First-principles data

At the DFT-HSE06 level, a Si atom occupying a Ga lattice site (4-fold site) in Ga₃ZnAu₄Ba₂ (C222) (1/9 substitution) shows a density of states within about 0.4 eV of the Fermi level of 0.409 states/eV per atom. At the DFT-PBEsol level, Hf4W2Al5Sn (P2/m) (far pair) shows a density of states within about 0.4 eV of the Fermi level of 0.621 states/eV per atom and an interaction energy of the pair (negative for attraction) of 0.138 eV. At the DFT (LDA) level, a N atom occupying a C lattice site (next to 3 Nb and 3 V) in VNb₄TaC₃ (P3m1) (1/12 substitution) shows a density of states within about 0.4 eV of the Fermi level of 0.507 states/eV per atom. At the BEEF-vdW level, a Lu atom occupying an Y lattice site in In₃NiRh₂Y₃ (P31m) (1/9 substitution) shows a density of states within about 0.4 eV of the Fermi level of 0.652 states/eV per atom.